Computed values

F-43m CdS(110) on Aea2 Si2CN4(100); r²SCAN+rVV10; work of separation: 0.645 J/m²; shortest distance across: 2.15 Å; interface dipole: -0.278 eV
Ni<sub>3</sub>Al/a-HfO<sub>2</sub>; r²SCAN with HSE06 band edges (remark: a learned potential made the glass; doubtful); hole barrier: 3.85 eV
monoclinic MoO<sub>2</sub>(10-1)/antifluorite Na<sub>2</sub>Te(110) junction, lattice match 2; r²SCAN+rVV10; shortest distance across: 2.24 Å; interface dipole: 1.37 eV
β-Al<sub>0.25</sub>In<sub>0.25</sub>Ga<sub>1.5</sub>O<sub>3</sub>/β-AlGaO<sub>3</sub> heterojunction on a (001) β-Ga<sub>2</sub>O<sub>3</sub> substrate; a dielectric-dependent hybrid with spin–orbit coupling; electron barrier from the first layer into the second: 0.866 eV; calculated first layer's gap: 5.04 eV; calculated second layer's gap: 6.04 eV
orthorhombic SrHfO<sub>3</sub>(010) on top of PbFCl-type LaSF(001); r²SCAN+rVV10 with HSE06 band edges; valence offset (film less substrate): -1.29 eV; conduction offset (film less substrate): 2.10 eV
cubic NaBr(100)/cubic Si(100) junction; r²SCAN+rVV10; work of separation: 0.368 J/m²; shortest distance across: 2.49 Å; interface dipole: -1.32 eV
β-PbF<sub>2</sub>(111)/hexagonal LaSeF(0001) junction; r²SCAN+rVV10; work of separation: 1.25 J/m²; shortest distance across: 2.61 Å; interface dipole: -1.75 eV
single-layer WSSe (Se side down)/TiS<sub>2</sub> interface; r²SCAN+rVV10; unrelaxed work of separation: 0.297 J/m²; spacing: 3.38 Å; work function of the contact: 5.94 eV; change of vacuum level on adding the sheet: 0.0202 eV
Y deposited on InGaAs<sub>2</sub>(001); r²SCAN with HSE06 band edges (remark: this method failed a lab check: a barrier's change between two contacts on one III–V crystal; this method failed a lab check: a barrier's change between two nitrides or other such compounds on Si or Ge); electron barrier: -0.351 eV; hole barrier: 0.870 eV
hexagonal LaGa<sub>2</sub>(0001)/cubic C(100) junction, lattice match 4; r²SCAN+rVV10; shortest distance across: 2.29 Å; interface dipole: -2.45 eV
Nb<sub>3</sub>N<sub>2</sub> [R-3c], partner: GaN(10-10); r²SCAN+rVV10 with HSE06's edges; Schottky barrier for electrons against GaN(10−10) by r2SCAN+rVV10 with HSE06's edges: 1.60 eV; Schottky barrier for holes against GaN(10−10) by r2SCAN+rVV10 with HSE06's edges: 1.65 eV
Fm-3m LiF(100) on R-3c LaAlO3(01-12); r²SCAN+rVV10; shortest distance across: 1.83 Å
Fm-3m Pt(100) on Fm-3m LiH(100), fit 2; r²SCAN+rVV10; shortest distance across: 1.62 Å; interface dipole: 2.71 eV
TiO<sub>2</sub>(101) (I4<sub>1</sub>/amd) on top of tetragonal CuAlS<sub>2</sub>(110); r²SCAN+rVV10 with HSE06 band edges; valence offset (film less substrate): -2.55 eV; conduction offset (film less substrate): -2.09 eV
single-layer WSe<sub>2</sub>/ZrSiSe interface; r²SCAN+rVV10 with HSE06 band edges (remark: this method failed a lab check: a barrier's change between two contacts, against spectra); electron barrier: 1.48 eV; hole barrier: 0.269 eV
In<sub>2</sub>TeO<sub>6</sub> [P321]; r²SCAN+rVV10; energy of formation: -1.6 eV per atom